Computed values

CaGa$_{2}$Te$_{4}$ [Cccm] was studied in r2SCAN + spin-orbit coupling, where its valence-band spin splitting equals 0.00 meV, its valence-band spin-splitting coefficient α equals 0.00 eV Å, its SOC-induced conduction-band spin splitting equals 0.00 meV and its conduction band spin splitting parameter α$_{c}$ equals 0.00 eV Å.
Within r2SCAN + spin-orbit coupling, CuAsS$_{2}$ [R$\bar{3}$] is found to have a valence-band spin splitting of 0.00 meV, a valence-band spin-splitting coefficient α of 0.00 eV Å, a SOC-induced conduction-band spin splitting of 0.00 meV and a conduction band spin splitting parameter α$_{c}$ of 0.00 eV Å.
Within r2SCAN + spin-orbit coupling, BaZn2(AsO4)2 [R-3] is found to have a valence-band spin splitting of 0.00 meV, a valence-band spin-splitting coefficient α of 0.00 eV Å, a SOC-induced conduction-band spin splitting of 0.00 meV and a conduction band spin splitting parameter α$_{c}$ of 0.00 eV Å.
Within r2SCAN + spin-orbit coupling, Na2TiPoO6 [R3] is found to have a valence-band spin splitting of 12 meV and a SOC-induced conduction-band spin splitting of 0.00 meV.
LiInBr$_{4}$ [P$\bar{4}$2c] was studied in r2SCAN + spin-orbit coupling, where its valence-band spin splitting equals 0.00 meV and its SOC-induced conduction-band spin splitting equals 0.00 meV.
Within r2SCAN + spin-orbit coupling, FrKHfO$_{3}$ [Cmcm] is found to have a valence-band spin splitting of 0.00 meV, a valence-band spin-splitting coefficient α of 0.00 eV Å, a SOC-induced conduction-band spin splitting of 0.00 meV and a conduction band spin splitting parameter α$_{c}$ of 0.00 eV Å.
Cs$_{3}$NbH$_{8}$ [Cm] was studied in r2SCAN + spin-orbit coupling, where its valence-band spin splitting equals 8 meV, its SOC-induced conduction-band spin splitting equals 0.00 meV and its conduction band spin splitting parameter α$_{c}$ equals 0.06 eV Å.
Bi$_{2}$HgO$_{4}$ [C2/m] was studied in r2SCAN + spin-orbit coupling, where its valence-band spin splitting equals 0.00 meV, its valence-band spin-splitting coefficient α equals 0.00 eV Å, its SOC-induced conduction-band spin splitting equals 0.00 meV and its conduction band spin splitting parameter α$_{c}$ equals 0.00 eV Å.
Within r2SCAN + spin-orbit coupling, Tl2Ti4O9 [C2/m] is found to have a valence-band spin splitting of 0.00 meV, a valence-band spin-splitting coefficient α of 0.00 eV Å, a SOC-induced conduction-band spin splitting of 0.00 meV and a conduction band spin splitting parameter α$_{c}$ of 0.00 eV Å.
Within r2SCAN + spin-orbit coupling, La2SiAt2 [P-3m1] is found to have a valence-band spin splitting of 0.00 meV, a valence-band spin-splitting coefficient α of 0.00 eV Å, a SOC-induced conduction-band spin splitting of 0.00 meV and a conduction band spin splitting parameter α$_{c}$ of 0.00 eV Å.
Within r2SCAN + spin-orbit coupling, NaBa$_{4}$Al$_{2}$B$_{8}$O$_{18}$Cl$_{3}$ [P4$_{2}$nm] is found to have a valence-band spin splitting of 0.00 meV and a SOC-induced conduction-band spin splitting of 0.00 meV.
Tl$_{2}$PtI$_{4}$ [P4/mmm] was studied in r2SCAN + spin-orbit coupling, where its valence-band spin splitting equals 0.00 meV, its valence-band spin-splitting coefficient α equals 0.00 eV Å, its SOC-induced conduction-band spin splitting equals 0.00 meV and its conduction band spin splitting parameter α$_{c}$ equals 0.00 eV Å.
Within r2SCAN + spin-orbit coupling, magnesium metaborate [Pbcn] is found to have a valence-band spin splitting of 0.00 meV, a valence-band spin-splitting coefficient α of 0.00 eV Å, a SOC-induced conduction-band spin splitting of 0.00 meV and a conduction band spin splitting parameter α$_{c}$ of 0.00 eV Å.
CsIr(SO$_{4}$)$_{2}$ [C2/m] was studied in r2SCAN + spin-orbit coupling, where its valence-band spin splitting equals 0.00 meV, its valence-band spin-splitting coefficient α equals 0.00 eV Å, its SOC-induced conduction-band spin splitting equals 0.00 meV and its conduction band spin splitting parameter α$_{c}$ equals 0.00 eV Å.
Within r2SCAN + spin-orbit coupling, Zn$_{2}$PaNpO$_{8}$ [C2/m] is found to have a valence-band spin splitting of 0.00 meV, a valence-band spin-splitting coefficient α of 0.00 eV Å, a SOC-induced conduction-band spin splitting of 0.00 meV and a conduction band spin splitting parameter α$_{c}$ of 0.00 eV Å.
Within r2SCAN + spin-orbit coupling, Al$_{2}$Se$_{2}$S [C2/m] is found to have a valence-band spin splitting of 0.00 meV, a valence-band spin-splitting coefficient α of 0.00 eV Å, a SOC-induced conduction-band spin splitting of 0.00 meV and a conduction band spin splitting parameter α$_{c}$ of 0.00 eV Å.
Hg$_{3}$AsS$_{4}$Br [P6$_{3}$mc] was studied in r2SCAN + spin-orbit coupling, where its valence-band spin splitting equals 37 meV and its SOC-induced conduction-band spin splitting equals 0.00 meV.
Within r2SCAN + spin-orbit coupling, Ba$_{3}$GeS$_{5}$ [I4/mcm] is found to have a valence-band spin splitting of 0.00 meV, a valence-band spin-splitting coefficient α of 0.00 eV Å, a SOC-induced conduction-band spin splitting of 0.00 meV and a conduction band spin splitting parameter α$_{c}$ of 0.00 eV Å.
C$_{6}$H$_{6}$N$_{4}$O$_{4}$ [P$\bar{1}$] was studied in r2SCAN + spin-orbit coupling, where its valence-band spin splitting equals 0.00 meV, its valence-band spin-splitting coefficient α equals 0.00 eV Å, its SOC-induced conduction-band spin splitting equals 0.00 meV and its conduction band spin splitting parameter α$_{c}$ equals 0.00 eV Å.
Within r2SCAN + spin-orbit coupling, AgAuCl2 [C2/m] is found to have a valence-band spin splitting of 0.00 meV, a valence-band spin-splitting coefficient α of 0.00 eV Å, a SOC-induced conduction-band spin splitting of 0.00 meV and a conduction band spin splitting parameter α$_{c}$ of 0.00 eV Å.
Within r2SCAN + spin-orbit coupling, LiY3SiS7 [P63] is found to have a valence-band spin splitting of 40 meV and a SOC-induced conduction-band spin splitting of 0.00 meV.
BaAgScSe3 [Pnma] was studied in r2SCAN + spin-orbit coupling, where its valence-band spin splitting equals 0.00 meV, its valence-band spin-splitting coefficient α equals 0.00 eV Å, its SOC-induced conduction-band spin splitting equals 0.00 meV and its conduction band spin splitting parameter α$_{c}$ equals 0.00 eV Å.
NaHg$_{2}$O$_{2}$I [P6$_{2}$22] was studied in r2SCAN + spin-orbit coupling, where its valence-band spin splitting equals 8 meV, its valence-band spin-splitting coefficient α equals 0.15 eV Å and its SOC-induced conduction-band spin splitting equals 0.00 meV.
Within r2SCAN + spin-orbit coupling, Rb3Rh2IrSe6 [C2/m] is found to have a valence-band spin splitting of 0.00 meV, a valence-band spin-splitting coefficient α of 0.00 eV Å, a SOC-induced conduction-band spin splitting of 0.00 meV and a conduction band spin splitting parameter α$_{c}$ of 0.00 eV Å.